Computed values

r2SCAN+rVV10 run on rhombohedral BeCd₃S₂Se₂ (space group R3m, no. 160) (remark: doubtful: it includes the strain energy of another functional's geometry) finished: formation energy from the elements = -0.71 eV atom⁻¹